{"compound": "GaBN2", "space_group": "P-4m2, No. 115", "system": "+1% uniaxial strain along [110]", "method": "r2SCAN meta-GGA", "E(ε) − E(0) [meV atom⁻¹]": 0.799, "stress along the uniaxial loading direction (positive for tension) [GPa]": 3.321}
{"compound": "MgGa2SSe3", "space_group": "P1, No. 1", "system": "-1% uniaxial strain along [001]", "method": "r2SCAN meta-GGA", "E(ε) − E(0) [meV atom⁻¹]": 0.488, "stress along the uniaxial loading direction (positive for tension) [GPa]": -0.572}
{"compound": "Ti6ZnSn", "space_group": "P4/mmm, No. 123", "system": "-3% uniaxial strain along [001], other dimensions held", "method": "MACE-MPA-0 (machine-learned potential)", "E(ε) − E(0) [meV atom⁻¹]": 5.974, "stress along the uniaxial loading direction (positive for tension) [GPa]": -3.814}
{"compound": "ScHfNO2", "space_group": "I212121", "system": "+1% biaxial strain in the (001) plane", "method": "MACE-MPA-0 (machine-learned potential)", "E(ε) − E(0) [meV atom⁻¹]": 3.012, "avg. in-plane stress (+ = tension) [GPa]": 3.862}
{"compound": "Ga2B3N5", "space_group": "Cm", "system": "-1.5% biaxial strain in the (010) plane", "method": "DFT (PBEsol)", "E(ε) − E(0) [meV atom⁻¹]": 8.224, "avg. in-plane stress (+ = tension) [GPa]": -11.21}
{"compound": "Al5InP2As4", "space_group": "P3m1, No. 156", "system": "+2% uniaxial strain along [1-100]", "method": "GFN1-xTB (tight binding)", "E(ε) − E(0) [meV atom⁻¹]": 1.948, "stress along the uniaxial loading direction (positive for tension) [GPa]": 1.471}
{"compound": "GaAl4N5", "space_group": "I-4", "system": "+1% uniaxial strain along [110]", "method": "PET-OMat-S (machine-learned potential)", "E(ε) − E(0) [meV atom⁻¹]": 0.912, "stress along the uniaxial loading direction (positive for tension) [GPa]": 2.629}
{"compound": "CdHg3S2Te2", "space_group": "R3m, No. 160", "system": "-1% uniaxial strain along [1-100]", "method": "Stillinger-Weber (force field)", "E(ε) − E(0) [meV atom⁻¹]": 0.431, "stress along the uniaxial loading direction (positive for tension) [GPa]": -0.470}